## reaction Cu(hfac)(vtms)(g) + 2 Al(CH3)3(g) → CuAl2(s) + vtms(g) + 11/16 CF2CCHCCF(g) + 63/16 CH3F(g) + 2 CO(g) + 13/8 CH4(g), hfac: hexafluoroacetylacetonate, vtms: vinyltrimethylsilane, SiC5H12
r2SCAN+rVV10//rev-vdW-DF2 results
remark: this method missed its lab check, putting depositions too far uphill
electronic reaction energy ΔE_r: 5.00 eV
Gibbs reaction energy at 200 °C, all gases at 1 bar each: 0.60 eV
Gibbs reaction energy at 300 °C, all gases at 1 bar each: -0.28 eV
Gibbs reaction energy at 400 °C, all gases at 1 bar each: -1.14 eV

## 3C-SiC (F-43m), Li on Si's site, charge -1, 2 unpaired electrons
DFT-HSE06 results
remark: rough, as its electronic state depends on the k-points
d(Li–C) to the closest C atom: 1.97 Å
radial force constant of the shortest Li–C pair: 4.6 eV/Å²
Li–C distance to the 2nd nearest C atom: 1.98 Å
bond-stretching force constant between lithium and its 2nd closest carbon atom: 3.7 eV/Å²
d(Li–C) for the 3rd–4th nearest C atoms: 2.13 Å
spring constant for stretching between lithium and the 3rd to 4th closest carbon atoms: 2.1 eV/Å²

## HCOOH* + I* → HCOO* + HI* on Mo(110) predosed to 5.3 I per nm², 1.12 nm² cell
RPBE//rev-vdW-DF2 results
remark: the layer rearranges into a higher form than its reference, and a lower one may exist
activation energy E_a (reference: reactants adsorbed separately): 1.08 eV
reverse barrier height, E_b,rev, from products at infinite separation on the surface: 0.69 eV
transition-state energy relative to that on the clean surface, both referenced to the gas phase: 1.99 eV

## alpha-cristobalite SiO2 (101) surface carrying 4.9 × 10¹⁴ single silanols/cm², band of the Hf-O stretch of OH bonded to Hf (the 3rd highest in wavenumber of 3 such; one mode per cell) at the reacting site after the step O-Hf(C5H5)(OH)2* + H2O → O-Hf(OH)3* + CpH (earlier: HfCp(NMe2)3 binds at O-H and loses NMe2 as HNMe2, then H2O replaces the grafted group's NMe2 with OH, releasing HNMe2 (twice)), 1.6 nm² cell
rev-vdW-DF2 results
remark: such values missed their lab check in r2SCAN+rVV10; the product may have lower forms; less sure, as it couples to atoms that were held
harmonic frequency: 562 cm⁻¹

## bare anatase TiO2(101), ordered monolayer of the carboxylic acid C7HF5O2 (R-COOH → RCOO* + H*, R = pentafluorophenyl, H* on a surface anion), 2.58 molecules per nm², 1 per cell
BEEF-vdW on rev-vdW-DF2 geometries results
remark: this kind of calculation missed its lab check; such changes were mostly too negative
WF shift vs. uncoated substrate (flat-band vacuum-level step): -0.54 eV

## monoclinic (P21/c) HfO2 with Sc on 6.25% of the cation sites and Mo on 3.12% of the cation sites, stress-free, one quasi-random Hf29Sc2MoO64 cell
HSE06 on r2SCAN+rVV10 geometries results
remark: not checked against measurements
computed band gap (counting any defect levels): 3.0 eV

## amorphous 10:1:1 indium-gallium-zinc oxide, O atom (bonded to 2 In and 1 Ga; 2.85 Å from the defect) at an O vacancy holding one H (charge +1; as H on metal; the missing O was bonded to 3 In and 1 Ga; nearest metals Ga at 1.9 Å, In at 2.3 Å, In at 2.5 Å, In at 2.8 Å and In at 3.5 Å)
LAK on r2SCAN geometries results
remark: such values missed their lab check; a learned potential made the glass
¹⁷O quadrupole coupling constant (C_Q): 4.54 MHz

## amorphous In-Zn oxide (In:Zn = 5:1), O atom (bonded to 4 In; 3.23 Å from the defect) at two interstitial H from a split H2 (charge 0; as one H on metal and a hydroxyl; the metals nearest to either H are In at 1.8 Å, Zn at 2.3 Å, In at 2.6 Å, In at 2.8 Å and In at 3.2 Å)
DFT-r2SCAN results
remark: such values missed their lab check; a learned potential made the glass
¹⁷O quadrupole coupling constant (C_Q): 3.35 MHz
EFG asymmetry parameter η: 0.64

## ZrSiO4 (I41/amd), La on Zr's site, charge 0, spin 1/2, about C1 symmetry, nucleus: Si with 4 O at 1.59 to 1.65 Å, 1.65 Å from the atom with the most spin
DFT-HSE06 results
remark: the defect's images may have set the spin's place; the isotropic part lacks core polarization
isotropic part of the ²⁹Si hyperfine tensor: 24.9 MHz
²⁹Si dipolar hyperfine coupling T (A∥ = a_iso + 2T): -0.93 MHz

## hydroxylated rutile-SnO2(110) carrying 4.7 terminal OH nm⁻² and 4.7 bridging OH nm⁻², reaction O-InEt2* + H2O → O-InEt(OH)* + C2H6 (co-reactant's ligand exchange; following O-H* + InEt3 → O-InEt2* + C2H6; the grafted In is bonded to one O and one OH of the surface), 1.29 nm² cell
transition-state theory on rev-vdW-DF2//r2SCAN+rVV10 results
remark: r2SCAN+rVV10 missed its lab check on barriers; a higher saddle may lie on the way; sensitive to the slab's thickness
log10 of the reaction rate per free site in s⁻¹ from the gas at 1 Torr and 100 °C: -0.6
log10 of the reaction rate per free site in s⁻¹ from the gas at 1 Torr and 200 °C: -0.1
log10 of the reaction rate per free site in s⁻¹ from the gas at 1 Torr and 300 °C: 0.3
log10 of the reaction rate per free site in s⁻¹ from the gas at 1 Torr and 400 °C: 0.6
log₁₀ of the first-order rate constant for reaction from the adsorbed state, in s⁻¹, at 100 °C: 1.4
log₁₀ of the first-order rate constant for reaction from the adsorbed state, in s⁻¹, at 200 °C: 3.9

## reaction of Ta(CH3O)3F2 with CH3OH to form Ta(CH3O)4F and HF in the gas phase
PBE0-D3(BJ)//ωB97X-D3(BJ) results
remark: the same calculation in ωB97M-V missed its lab check on activation energies; the saddle lies below the separated products; a lower saddle may exist
singlet TS enthalpy relative to isolated reactants (T = 298 K): 4.0 kJ mol⁻¹

## the aqueous conversion of [RuO3(C2H5NO2)(H2O)] (trigonal bipyramidal, triplet, ligand bound by 1 amine N, protonated at carboxyl O) to [RuO2(C2H4NO2)(OH)(H2O)] (octahedral, singlet, ligand bound by 1 amine N and 1 carboxyl O), balanced by liquid water; ligand, in any protonation state: glycinate
ωB97M-V/SMD//B3LYP-D4 with no outer waters results
remark: not checked against measurements
ΔG° at 25 °C: 13.9 kJ mol⁻¹

## A-type lanthanum sesquioxide, point defect Ti_La, charge -1
DFT-r2SCAN results
remark: such values missed their lab check, which had only other elements; the ground state's spin is unsure
initial-state La 3d core-level shift (CLS) in binding energy vs. pristine bulk, mean over 4 atoms 3.3 Å from the defect centre: -0.10 eV
initial-state La 3d core-level shift (CLS) in binding energy vs. pristine bulk, mean over 2 atoms 3.9 Å from the defect centre: 0.04 eV
initial-state ΔBE(La 3d) vs. defect-free crystal (single atom at r = 4.6 Å from defect center): -0.23 eV
initial-state ΔBE(La 3d) vs. defect-free crystal (single atom at r = 4.7 Å from defect center): -0.24 eV

## corundum (aluminum(III) oxide), La_Al–Si_Al complex, charge 0, spin 1/2, about C1 symmetry, nucleus: La with 9 O at 2.09 to 2.97 Å, part of the defect, 2.94 Å from the atom with the most spin
PBEsol on HSE06 geometries results
remark: this charge is never the stable one; the isotropic part lacks core polarization
¹³⁹La isotropic hyperfine coupling constant: 58.2 MHz
lanthanum-139 axial hyperfine parameter b (with A∥ = a + 2b): 4.75 MHz

## pristine (110) face of NiAl, ordered monolayer of the thiol C7H8S (R-SH → RS* + ½ H2, R = benzyl), 4.33 molecules per nm², 2 per cell
BEEF-vdW on rev-vdW-DF2 geometries results
remark: not checked against measurements
monolayer formation energy per molecule from the uncoated substrate and the vapor (negative values favorable): -1.18 eV
bare-surface work function Φ_0: 4.89 eV

## polar orthorhombic (Pca21) Hf0.5Zr0.5O2 with La on 3.12% of the cation sites and H on 1.56% of the anion sites, stress-free, one quasi-random Zr16Hf15LaO63H cell, single domain, axis 1 the long one and 3 along the polarization as counted from fluorite
r2SCAN+rVV10 results
frozen-ion piezoelectric stress coefficient e33: 0.62 C/m²
internal-strain term of e33: -2.17 C/m²
frozen-ion elastic constant C33: 428 GPa

## gas-phase abstraction Al(N(CH3)2)3 + O → Al(CH3NCH2)(N(CH3)2)2 + OH
r2SCAN-D4//ωB97X-D3(BJ) results
H(products) − H(reactants) at 298 K: -74.3 kJ mol⁻¹

## Ru growth on Ru(0001) by thermal ALD, half-cycle A: Ru(CH2CHCHCH2)(CO)3, half-cycle B: H2O, doses: 10 Pa for 2 s then 100 Pa for 10 s, with 5 s purges
a mean-field microkinetic model on rev-vdW-DF2 (worse than guessing on published processes) results
remark: this model missed its lab check; the precursor already loosens a ligand as it lands; the model has no sink for the precursor's carbon, so any that stays limits growth; self-limited growth
net growth per cycle (GPC) of Ru at 300 °C: 3.8 atoms/nm²

## interstitial hydrogen in amorphous indium tungsten zinc oxide (In:W:Zn = 3:1:2), mean over 3 sites with 1 In around the site
DFT-HSE06 results
remark: a learned potential made the glass; not checked against measurements
lowest activation energy for one-step transfer of H from metal to oxygen forming OH, charge -1: 0.99 eV

## gaseous Ru(OH)2F3
r2SCAN-D4//ωB97X-D3(BJ) results
energy of the quartet relative to the doublet: 1.3 kJ/mol

## hydroxylated monoclinic ZrO2(001), with 7.5 bridging OH per nm², after replacing 0.9 OH per nm² by Cl, reaction OH(surface) + HCl(g) → Cl(surface) + H2O(g), 1.07 nm² cell
rev-vdW-DF2//r2SCAN+rVV10 results
remark: not checked against measurements
mean differential reaction energy over the range from zero to this coverage: 0.00 eV

## one F atom replacing one O atom in amorphous In-Ga-Zn oxide (In:Ga:Zn atomic ratio 2:3:1), mean over sites, Fermi level at the conduction band minimum, against ½F2 and ½O2
DFT-HSE06 results
remark: a learned potential made the glass; not checked against measurements
E^f (q = +1): -0.72 eV

## non-crystalline HfO2 carrying 6.7 OH per nm² of surface, Se atom (bonded to 2 H, and to Hf of the surface) of intact adsorbed H2Se, coverage 0.84 per nm²
PBEsol ΔSCF on r2SCAN+rVV10 geometries results
remark: its lab check passed, but had no case like this; one small patch, and a learned potential made the glass; its calibration, in a metal, may not carry over
BE(Se 3d5/2) relative to E_vac of the surface prior to adsorption (single-line experimental calibration): 60.63 eV

## rutile GeO2 (P42/mnm), Al on Ge's site next to Ga on Ge's site, in its lowest form at each charge
HSEsol results
remark: not checked against measurements
V_rel (q = 0): 3.8 Å³